Simulation summary

When cubic CaSiO3 perovskite in Pm-3m (-1% strain applied along the [001] axis) is calculated with DSH, the theoretical lowest direct band-gap energy E_dir is 8.426 eV.
When RbSiH3 in P2_1/m is calculated with HSE06, the formation energy per atom is -0.15 eV atom⁻¹.
We ran r2SCAN+rVV10 on GeSi6C in P3m1 and found that its density of states within about 0.2 eV of the Fermi energy is 0.075 states/eV per atom.
When ZrPt2Zn in Fm-3m is calculated with r2SCAN, the volumetric mass density is 13.70 g/cc, the mean nearest-neighbour (NN) spacing is 2.781 Å, the cell parameter a is 6.424 Å and the mean distance between the platinum site and the 8 closest atoms is 2.781 Å.
We ran PET-MAD-S 1.6 (machine-learned potential) on NaAgCdGeSe4 in I-4 and found that its K0 is 37 GPa.
When Li3Ti3Ir3SnSi2 in Imm2 (+2.25% (100) biaxial strain, out-of-plane dimension fixed) is calculated with PBEsol, the E(ε) − E(0) is 16.83 meV/atom and the mean in-plane stress (negative in compression) is 8.221 GPa.
When Ba2SrCd2 in P-3m1 is calculated with r2SCAN, the ρab (phonon-limited, 300 K) is 113.4 μΩ-cm, the c-axis resistivity due to electron-phonon scattering at 300 K is 61.04 μΩ-cm, the total EPC strength λ is 0.588 and the electron MFP at 300 K is 3.156 nm.
When ordered In0.5Al0.5Cl3 in C2 (+1% (001) biaxial strain, out-of-plane dimension fixed) is calculated with rVV10, the theoretical electronic band gap is 3.22 eV.
We ran r2SCAN on Pb3SnSe4 in P4/mmm and found that its frequency of the lowest Γ-point optical mode (negative values denote imaginary frequencies) is -64.79 cm⁻¹.
We ran TM on ordered LuTe0.5S0.5 in R3m and found that its average band velocity magnitude at EF is 3.385 10⁵ m/s.
We ran r2SCAN+D3(BJ) on HfPtSSe3 in P3m1 (at 1.5 gigapascals) and found that its average volume per atom is 22.0 Å3/atom.
We ran PBEsol on RuPt2Li in P4/mmm and found that its directionally averaged resistivity–mean free path product is 6.805 10⁻¹⁶ Ω m², its basal-plane resistivity scaling figure of merit (ρ0λ) is 5.270 10⁻¹⁶ Ω m², its ρλ figure of merit for c-axis transport is 16.31 10⁻¹⁶ Ω m², its Poisson's ratio νH in the Hill approximation is 0.224, its polycrystalline longitudinal sound velocity is 4.228 km/s and its S-wave velocity of the polycrystalline material is 2.522 km/s.
When La2CoNiO6 in R-3 (shear strain of +3.6% between the [11-20] and [1-100] directions) is calculated with PBEsol, the density of states within about 0.2 eV of the Fermi energy is 0.636 states/eV per atom, the spin polarization ratio near the Fermi energy is -55.09 % and the largest on-site spin moment is 0.919 μ_B.
We ran optB88-vdW on pyrochlore La2Zr2O7 and found that its theoretical electronic band gap is 4.11 eV.
We ran r2SCAN on Mg5Ag3 in Cmmm and found that its volumetric mass density is 4.904 g/cc, its mean nearest-neighbour (NN) spacing is 2.862 Å and its average distance from the Ag site to its first coordination shell is 2.939 Å.
When NiSi2 in I4/mcm (on the lattice of NiAl2) is calculated with MS1, the density of states within about 0.2 eV of the Fermi energy is 0.399 states/eV per atom.
We ran PBEsol+SOC on FeCo4Mn in P6/mmm (+1.2% strain applied along the [0001] axis) (remark: doubtful) and found that its density of states within about 0.2 eV of the Fermi energy is 1.002 states/eV per atom, its largest on-site spin moment is 2.881 μ_B and its largest orbital moment magnitude on any atom is 0.047 μ_B.
When Ca2InO3F in P4/nmm is calculated with PBEsol (remark: without LO-TO splitting), the maximum zone-center phonon frequency (no LO-TO splitting) is 689 cm⁻¹.
We ran PET-MAD-S 1.6 (machine-learned potential) on ScAgS2 in P3m1 and found that its elastic tensor component C44 is 7.37 GPa, its Poisson's ratio νH in the Hill approximation is 0.384, its polycrystalline longitudinal sound velocity is 4.687 km/s, its S-wave velocity of the polycrystalline material is 2.034 km/s and its Debye temperature from elastic wave velocities is 248.0 K.
We ran PET-OMat-S (machine-learned potential) on CuZr2N in R3m and found that its modulus of rigidity (Hill average) is 47.47 GPa, its E_Hill is 127.0 GPa, its elastic tensor component C11 is 216.8 GPa, its elastic tensor component C12 is 96.14 GPa, its elastic tensor component C13 is 97.36 GPa and its elastic tensor component C33 is 170.8 GPa.
We ran HSE06 on TaNiAl2 in P4/mmm (remark: without LO-TO splitting) and found that its maximum zone-center phonon frequency (no LO-TO splitting) is 355 cm⁻¹.
We ran PBEsol on ordered KI0.25Cl1.75 in P1 and found that its average volume per atom is 33.6 Å3/atom.
We ran r2SCAN on MgCd2C3N6 in C2/m and found that its electron band mass is 0.68 m_e.
We ran r2SCAN on ordered Ge0.25Si0.75 in R-3 (+1% strain applied along the [0001] axis) and found that its density of states within about 0.2 eV of the Fermi energy is 0.061 states/eV per atom, its E(ε) − E(0) is 0.886 meV/atom and its σ (uniaxial, tension positive) is 1.607 GPa.
We ran PBEsol on V5Al in P4/mmm and found that its frequency of the lowest Γ-point optical mode (negative values denote imaginary frequencies) is 116.7 cm⁻¹.
We ran PBEsol+SOC on BaSrFe2C6 in Fm-3m (fixed BaSrFe2O6 cell) and found that its density of states within about 0.2 eV of the Fermi energy is 0.896 states/eV per atom, its largest on-site spin moment is 0.800 μ_B and its largest orbital moment magnitude on any atom is 0.003 μ_B.
We ran SevenNet-l3i5 (machine-learned potential) on Ga4NP2Sb in P-4m2 and found that its elastic tensor component C44 is 33.57 GPa, its Poisson's ratio νH in the Hill approximation is 0.336, its empirically estimated Vickers hardness is 4.129 GPa, its polycrystalline longitudinal sound velocity is 4.741 km/s, its S-wave velocity of the polycrystalline material is 2.355 km/s and its Debye temperature from elastic wave velocities is 289.6 K.
We ran non-SCC DFTB+LJ (tight binding) on h-BN and found that its theoretical electronic band gap is 3.94 eV. Experiment gives it a band gap of 6.4 eV (hexagonal, approximate).
We ran PET-OMat-S (machine-learned potential) on ScPtPd2 in P4/mmm (at 5 gigapascals) (remark: without LO-TO splitting) and found that its maximum zone-center phonon frequency (no LO-TO splitting) is 221 cm⁻¹.
When YScAlN3 in P3m1 is calculated with LAK, the hole effective mass (harmonic mean over directions) is 0.449 m_e, the modulus of rigidity (Hill average) is 120.4 GPa, the E_Hill is 301.9 GPa, the elastic tensor component C11 is 375.7 GPa and the elastic tensor component C12 is 139.4 GPa.
When Sr2AuO2I in R-3m is calculated with PBEsol+D3(BJ) (remark: doubtful: it includes the strain energy of another functional's geometry), the formation energy per atom is -2.05 eV atom⁻¹.
When LaAu2ZnGa in I-4m2 is calculated with HSE06, the density of states within about 0.2 eV of the Fermi energy is 0.536 states/eV per atom.